We ran HSE06 on monoclinic Cs5KH4F2 (space group #12) and found that its V/N is 29.3 Å³ per atom. When tetragonal FePd2Ni5 (space group #139) is calculated with HSE06, the magnetic moment is 1.02 Bohr magnetons per atom. When triclinic ScMg2Cu2 (space group #2) is calculated with HSE06, the calculated Eg is 0.00 eV. We ran PBEsol on monoclinic Y3SnTe2 (space group #15) and found that its electronic density of states near the Fermi level (within about 0.4 eV) is 0.326 states/eV per atom.